According to DFT-PBE, the (010) surface of PtPd2Ni3Si3 (Amm2, orthorhombic) (10.6 Å thick) has a work function of 4.73 eV.